Compound  Space group  Theory  Total magnetic moment per atom [Bohr magnetons per atom]
Ca4Cu2Te3  P-3m1  PBEsol  0.00
NbV<sub>5</sub>Ni<sub>4</sub>Si<sub>2</sub>  No. 74  r2SCAN  0.00
Th<sub>3</sub>IrIn<sub>5</sub>  No. 189  r2SCAN  0.00
KLaHf2Te2O12  Pc  r2SCAN  0.00
ilmenite-type MgMnO<sub>3</sub>  -  r²SCAN+U  0.60
Ga<sub>2</sub>Al<sub>2</sub>GeSb<sub>2</sub>Te  No. 16  r²SCAN+rVV10  0.00
LaGa<sub>6</sub>  No. 125  r2SCAN  0.00
Nb<sub>2</sub>Te<sub>3</sub>SeI<sub>4</sub>  No. 1  r²SCAN+rVV10  0.00